Calculated properties

Within DFT (r2SCAN), V6O (space group P-31m) is found to have a ΔH_f of -0.49 eV atom⁻¹.

monoclinic C6H4Te4 (space group P21/c) was studied in DFT-LDA (remark: doubtful: it includes the strain energy of another functional's geometry), where its ΔH_f equals 0.51 eV atom⁻¹.